{"compound": "1T-TiTe2", "space_group": "P-3m1", "method": "r²SCAN+D3(BJ)-ATM", "DOS near EF (about ±0.2 eV) [states/eV per atom]": 0.392, "average band velocity magnitude at EF [10⁵ m/s]": 4.040}
{"compound": "tetragonal rutile O2V(100) slab", "system": "t_film = 11.3 Å", "method": "GGA-PBE", "DOS near EF (about ±0.2 eV) [states/eV per atom]": 0.639}
{"compound": "4H-Ag(0001) slab", "space_group": "P63/mmc, No. 194", "system": "t_film = 11.7 Å", "method": "GGA-PBEsol", "DOS near EF (about ±0.2 eV) [states/eV per atom]": 0.286}
{"compound": "C54 Si2Ti(001) slab", "space_group": "Fddd, No. 70", "system": "t_film = 6.4 Å", "method": "GGA-PBE", "DOS near EF (about ±0.2 eV) [states/eV per atom]": 0.938}